Computed values

* otherwise hydrogen-terminated Si(110) surface, band of the bend of GeH bonded to three Si (2 modes per cell) at the reacting site before the step Cl* + H* → HCl(g) (at two bonded surface atoms (Si-Cl and Ge-H)), 1.3 nm² cell: r²SCAN+rVV10 (remark: not checked against measurements; this method's intensities are noisy on Si and Ge, and weak ones by twofold or more) absolute IR intensity A per cell (E-field perpendicular to the surface) 1.3 km/mol
* amorphous SiO2 with 4.1 OH per nm², band of the symmetric Si-Cl stretch of Cl bonded to Si (mixed with the skeletal bend at Si bonded to C, two Cl and O; one mode per cell) at the reacting site after the step O-H* + Si(nPr)Cl3 → O-Si(nPr)Cl2* + HCl, 1.5 nm² cell: r²SCAN+rVV10 (remark: not checked against measurements; one small patch, and a learned potential made the glass; the product may have lower forms; less sure, as it couples to atoms that were held) absolute IR intensity A per cell (E-field perpendicular to the surface) 2.9 km/mol
* amorphous Si3N4 with 4.3 F and 4.3 NH per nm², band of the N-H stretch of NH bonded to two Si (3 modes per cell), 1.2 nm² cell: GGA-PBEsol (remark: not checked against measurements; one small patch, and a learned potential made the glass; rough, from few k-points) in-plane IR intensity per cell (x + y) 82 km/mol